Simulation summary

| crystal | space group | system | method | remark | result |
|---|---|---|---|---|---|
| the aqueous cleavage of the Si-C bond of Si(OSiH3)(OH)2-CH3 (a cluster model of a low-k organosilicate) by water | - | 3 further explicit waters, in pure water, associative path | LC-ωPBE-D3(BJ)/SMD//B3LYP-D4 | this method missed its lab check; a lower path may exist | Gibbs energy barrier at 25 °C (largest rise from the reactants or any minimum reached first) 202.6 kJ/mol; log10 of the Eyring rate per bond in s⁻¹ (25 °C, in pure water) -22.7 |
| beta-silicon nitride | - | antimony-for-nitrogen substitution, charge +1, spin 1/2, on the N site with 3 Si at a mean 1.74 Å, about Cs symmetry, nucleus: Si with 4 N at 1.70 to 1.84 Å, 4.99 Å from the atom with the most spin | PBEsol on HSE06 geometries | this charge is never the stable one | net spin on the atom (in its Voronoi cell) 0.005 electrons |
| low quartz (silicon dioxide) | - | yttrium-for-silicon substitution, charge +1, spin 1, about C1 symmetry, nucleus: Si with 4 O at 1.59 to 1.67 Å, 3.94 Å from the atom with the most spin | hybrid DFT (HSE06) | a lower, rearranged state exists; the isotropic part lacks core polarization | principal ²⁹Si hyperfine value (smallest in size) 17.9 MHz; principal ²⁹Si hyperfine value (middle in size) 19.5 MHz; principal ²⁹Si hyperfine value (largest in size) 19.9 MHz |
| oxidation of the Ge–H bond in the SiGe cluster model Ge(SiH3)(OH)2–H by H2O2 in aqueous solution | - | +3 explicit H2O, 1 M etchant, 1-step oxidation | r2SCAN-D4/SMD//B3LYP-D4 | this method missed its lab check; the change with temperature is unreliable; B3LYP-D4 and ωB97M-V disagree, so the saddle may be misplaced; ωB97M-V's barriers for Ge and SiGe are far above those from measured etch rates | log10 of the Eyring rate per bond in s⁻¹ (80 °C, 1 mol/L of etchant) -0.4 |
| Mo (110), bare | - | reaction C7H5O* + H2 → benzaldehyde + H* at a full inhibitor layer of benzaldehyde (bound by benzaldehyde → C7H5O* + ½ H2; 2.0 per nm²), 1.54 nm² of surface per supercell | r2SCAN+rVV10 | this method missed its lab check on layers' densities and losses | reaction energy (from the separated reactants to the adsorbed products) -1.15 eV; reaction energy (from the separated reactants to the separated products) 2.92 eV; desorption energy of the gaseous product 4.07 eV |
| β-Ga2O3 (C2/m) containing Ge_Ga defects at 6.3×10²⁰ cm⁻³ (1.67% of all Ga sites) | - | uncharged dopants in a regular array, each next to 4 oxygen atoms, r2SCAN lattice as before doping, mirror-only site symmetry, SOC ignored | DFT (r2SCAN) | the same calculation in HSE06 missed its lab check; another form is close in energy, and other methods may prefer it | rise of the absorption edge (undoped host with as many electrons in rigid bands) 0.845 eV; optical effective mass (undoped host with as many electrons in rigid bands) 0.390 m_e; unscreened plasma energy (undoped host with as many electrons in rigid bands) 1.50 eV |
| amorphous InGaZnO4 | - | O atom (bonded to 1 In, 1 Ga and 1 Zn; 3.24 Å from the defect) at an O vacancy (charge 0; the missing O was bonded to 3 In and 1 Ga; nearest metals In at 1.9 Å, In at 2.0 Å, In at 2.5 Å, Ga at 2.5 Å and Ga at 2.9 Å) | LAK on r2SCAN geometries | such values missed their lab check; a learned potential made the glass | quadrupole coupling C_Q of ¹⁷O -4.50 MHz |
| an adlayer of OH on Ir(111) | - | 1.03 nm² cell | rev-vdW-DF2 | lies above a mixture of thinner and denser layers in rev-vdW-DF2 | work function (13.6 per nm²) 6.04 eV; mean Bader charge per adsorbate (13.6 per nm²) -0.34 e |
| wurtzite gallium(III) nitride | P63mc | manganese-for-gallium substitution next to interstitial hydrogen, charge +1, Cs symmetry, atom: the defect's H, with 1 N and 1 Mn as neighbours | DFT (r2SCAN) | - | bond angle N-H-Mn 171 degrees; distance H···N (to the nearest acceptor that the N-H faces) 2.54 Å; distance N···N (to the nearest acceptor that the N-H faces) 3.39 Å; angle N-H···N (to the nearest acceptor that the N-H faces) 141 degrees |
| monoclinic (P21/c) Hf0.5Zr0.5O2 with Gd on 12.5% of the cation sites and Nb on 12.5% of the cation sites | - | stress-free, one quasi-random Hf12Zr12Gd4Nb4O64 cell | r2SCAN+rVV10 | not checked against measurements | shortest edge of the pseudocubic cell 5.127 Å; middle edge of the pseudocubic cell 5.247 Å; longest edge of the pseudocubic cell 5.279 Å |
| B20 cobalt monosilicide | - | no grain boundaries, completely diffuse surface scattering, orientation average | r2SCAN + a Boltzmann size-effect model | not checked against measurements; its bulk resistivity comes from a calculation that missed its lab check; leaves out conduction by topological surface states | square-wire resistivity at 295 K (5 nm wide) 351 μΩ cm; square-wire resistivity at 295 K (10 nm wide) 224 μΩ cm; square-wire resistivity at 295 K (20 nm wide) 153 μΩ cm; square-wire resistivity at 295 K (50 nm wide) 105 μΩ cm |
| gaseous TiF⁺ | - | triplet, cation of: titanium monofluoride | PBE0-D3(BJ)//ωB97X-D3(BJ) | the singlet is spin-contaminated, so the true gap is probably about twice this | electronic energy of the singlet relative to the triplet 0.39 eV |